{"formula": "SrMgP2O7", "sg": "C2", "xc": "DFT-LDA", "remark": "doubtful: it includes the strain energy of another functional's geometry", "mixing energy relative to Sr2P2O7 and Mg2P2O7 in the C2/m structure [meV/atom]": 7.839}